Calculations on an isolated Zn adatom on Au(111) with r²SCAN+rVV10 yield an adatom–Au bond length (shortest) at the most stable site of 2.53 Å, an elevation above the unadsorbed surface's outermost atom at the energetically lowest site of 1.83 Å, a net Bader charge at the lowest-energy adsorption site of 0.45 e, an adatom local spin magnetic moment, magnitude, by Hirshfeld analysis at the energetically most favorable site of 0.00 μ_B and a hcp-site energy referenced to the fcc site of -0.003 eV.